DFT results

Formula & Case & Functional & Remark & Thermochemical threshold at 0 K [eV] \\
\hline
electron-induced dipolar dissociation of gaseous NHF2 into H⁻ and NF2⁺ & - & ωB97M-V//ωB97X-D3(BJ) & not checked against measurements & 13.86 \\
electron-impact cracking of MoBr2 gas to MoBr⁺ + Br + 2e⁻ & - & B2GP-PLYP-D3(BJ)//ωB97X-D3(BJ) & not checked against measurements & 11.34 \\
the gas-phase ion-pair formation e⁻ + W(NtBu)(NMe2)2 → W(NtBu)(NMe2)⁺ + NMe2⁻ + e⁻ & - & PBE0-D3(BJ)//ωB97X-D3(BJ) & not checked against measurements; a ground state's spin is unsure & 9.62 \\
the gas-phase ion-pair formation e⁻ + SiHFCl → SiFCl⁺ + H⁻ + e⁻ & - & B2GP-PLYP-D3(BJ)//ωB97X-D3(BJ) & not checked against measurements & 11.36 \\
SH⁻ formation from Ge(SH)2 by gas-phase DEA with loss of neutral Ge(SH) & - & PBE0-D3(BJ)//ωB97X-D3(BJ) & not checked against measurements & 1.08 \\
gas-phase dissociative ionization e⁻ + Hf(NEt2)2 → Hf(NEt2) + NEt2⁺ (rearranged) + 2 e⁻ & - & r2SCAN-D4//ωB97X-D3(BJ) & not checked against measurements & 8.74 \\
gas-phase dissociative ionization e⁻ + Au(CNMe) → Au + CNMe⁺ + 2 e⁻ & CNMe: methyl isocyanide & B2GP-PLYP-D3(BJ)//ωB97X-D3(BJ) & not checked against measurements & 12.29 \\
the gas-phase dissociative ionization e⁻ + ZnMe(hfac) → ZnMe⁺ + hfac + 2 e⁻ & hfac: hexafluoroacetylacetonato & r2SCAN-D4//ωB97X-D3(BJ) & not checked against measurements & 11.85 \\
the gas-phase dissociative electron attachment e⁻ + AlEt2Cl → AlEtCl + C2H5⁻ & - & B2GP-PLYP-D3(BJ)//ωB97X-D3(BJ) & not checked against measurements & 3.53 \\
gas-phase Mo(CO)2⁺ production via e⁻ + Mo(CO)2(N2) → Mo(CO)2⁺ + N2 + 2e⁻ & - & B2GP-PLYP-D3(BJ)//ωB97X-D3(BJ) & not checked against measurements & 8.59 \\
gas-phase dissociative ionization e⁻ + AlCl(NMe2) → Al(NMe2)⁺ + Cl + 2 e⁻ & - & ωB97M-V//ωB97X-D3(BJ) & not checked against measurements & 10.90 \\
Cl⁺ fragment ion production via e⁻ + MoO2FCl → MoO2F + Cl⁺ + 2e⁻ in the gas phase & - & ωB97M-V//ωB97X-D3(BJ) & not checked against measurements & 17.15 \\
reaction BiOF(g) + e⁻ → BiO⁻(g) + F(g) & - & ωB97M-V//ωB97X-D3(BJ) & not checked against measurements & 2.62 \\
Mg⁺ + I + 2e⁻ channel of gas-phase MgI electron ionization & - & CCSD(T)//ωB97X-D3(BJ) & not checked against measurements & 9.47 \\
the gas-phase dissociative electron attachment e⁻ + PtBr2 → PtBr + Br⁻ & - & CCSD(T)//ωB97X-D3(BJ) & not checked against measurements & -0.18 \\
gas-phase ion-pair formation e⁻ + AlMe(NEt2) → AlMe⁺ + NEt2⁻ + e⁻ & - & CCSD(T)//ωB97X-D3(BJ) & not checked against measurements & 9.48 \\
gas-phase dissociative ionization e⁻ + Nb(O)Me3 → NbMe3⁺ + O + 2 e⁻ & - & CCSD(T)//ωB97X-D3(BJ) & not checked against measurements; some of this molecule's thresholds have a large triples correction & 14.69 \\
electron-impact dissociative attachment of ZrCl4(C2H4) gas forming ZrCl3(C2H4) and Cl⁻ & - & PBE0-D3(BJ)//ωB97X-D3(BJ) & not checked against measurements & 0.35 \\
gas-phase dissociative electron attachment e⁻ + BCl(OMe) → B(OMe) + Cl⁻ & - & B2GP-PLYP-D3(BJ)//ωB97X-D3(BJ) & not checked against measurements & -0.35 \\
Cl⁺ fragment ion production via e⁻ + IrCl(PF3) → Ir(PF3) + Cl⁺ + 2e⁻ in the gas phase & - & CCSD(T)//ωB97X-D3(BJ) & not checked against measurements & 16.12 \\
gas-phase dissociative electron attachment e⁻ + aniline → Ph⁻ + NH2 & - & ωB97M-V//ωB97X-D3(BJ) & not checked against measurements & 3.36 \\
gas-phase dissociative electron attachment e⁻ + Te(NHMe)2 → Te(NHMe)⁻ + NHMe & - & CCSD(T)//ωB97X-D3(BJ) & not checked against measurements & 0.48 \\
electron-impact fragmentation of Mo(CF3)Cl5 gas into the anion MoCl5⁻ and the cation CF3⁺ & - & B2GP-PLYP-D3(BJ)//ωB97X-D3(BJ) & not checked against measurements & 5.69 \\
the gas-phase dissociative electron attachment e⁻ + CF3CH2CHF2 → CF3CH2⁻ + CHF2 & parent molecule: 1,1,1,3,3-pentafluoropropane & PBE0-D3(BJ)//ωB97X-D3(BJ) & not checked against measurements & 2.56 \\